First-principles data

Calculations on hexagonal CaNiPd$_{3}$Ga$_{6}$ (P$\bar{6}$m2, no. 187) with DFT (r2SCAN) yield an energy of mixing ΔE$_{mix}$ (reference states: CaPd$_{4}$Ga$_{6}$ and CaNi$_{4}$Ga$_{6}$, both in space group P$\bar{6}$m2) of -16.28 meV per atom.